DFT results

With AK13, we obtain for Zn2Al2S2Se3 (#164) a direction-averaged hole mass mh (harmonic mean) of 0.622 m0. With r2SCAN meta-GGA, we obtain for Ba2Bi2O5 (barium bismuth oxide) (#14) (ε = +1.5% along [010], all other strain components zero) a direction-averaged hole mass mh (harmonic mean) of 1.489 m0, an energy relative to the unstrained structure of 1.316 meV/atom and a uniaxial stress (tension positive) of 1.810 GPa. With DFT (PBEsol), we obtain for Mg2LiAlTe4 (magnesium lithium aluminum telluride) (#121) a direction-averaged hole mass mh (harmonic mean) of 0.497 m0. With r2SCAN meta-GGA, we obtain for BaGa2Se4 (barium gallium selenide) (#66) (+2.25% (010) biaxial strain) a direction-averaged hole mass mh (harmonic mean) of 0.631 m0, an energy relative to the unstrained structure of 5.800 meV/atom and a mean in-plane stress (negative in compression) of 1.405 GPa. Calculations on Si2H2Cl4 (#14) with LAK (remark: doubtful) yield a direction-averaged hole mass mh (harmonic mean) of 6.053 m0. Calculations on Na4CdAs2 (sodium cadmium arsenide) (#166) (+2.4% (0001) biaxial strain) with r2SCAN meta-GGA yield a direction-averaged hole mass mh (harmonic mean) of 0.707 m0, an energy relative to the unstrained structure of 4.985 meV/atom and a mean in-plane stress (negative in compression) of 1.130 GPa. Calculations on Cd3Zn3Se5Te (#156) with HSE06 hybrid DFT (remark: doubtful: two programs disagree under PBEsol) yield a direction-averaged hole mass mh (harmonic mean) of 0.335 m0. Calculations on Mg3HgSe4 (magnesium mercury selenide) (#25) with DFT (PBEsol) (remark: doubtful) yield a direction-averaged hole mass mh (harmonic mean) of 0.694 m0. With optB88-vdW, we obtain for Zr2PtS6 (zirconium platinum sulfide) (#12) (at a pressure of 6 GPa) a direction-averaged hole mass mh (harmonic mean) of 0.463 m0. With r2SCAN+rVV10, we obtain for BaSrLaRuO6 (#216) (remark: not the ground state; doubtful) a direction-averaged hole mass mh (harmonic mean) of 1.911 m0. With DFT (PBEsol), we obtain for monoclinic AlNbO4 (C2/m) a direction-averaged hole mass mh (harmonic mean) of 2.817 m0. Calculations on C10H4Cl2N2S (P-1) (at 3 GPa) with rVV10 (remark: doubtful) yield a direction-averaged hole mass mh (harmonic mean) of 1.100 m0. With DFT (PBEsol), we obtain for Rb2CuCl3 (I4/mmm) a direction-averaged hole mass mh (harmonic mean) of 2.223 m0, a Hill-averaged shear modulus GH of 6.90 GPa, an aggregate Young's modulus Y (VRH) of 17.84 GPa, a C11 of 18.10 GPa and a C12 of 10.67 GPa. With TASK, we obtain for AcCuF6 (actinium copper fluoride) (#166) (remark: not the ground state; doubtful) a direction-averaged hole mass mh (harmonic mean) of 1.651 m0. Calculations on La2MoO6 (lanthanum molybdenum oxide) (#121) with PBEsol+SOC (remark: doubtful) yield a direction-averaged hole mass mh (harmonic mean) of 2.127 m0. With LAK, we obtain for H4Hg2N2BrCl (#25) a direction-averaged hole mass mh (harmonic mean) of 0.878 m0.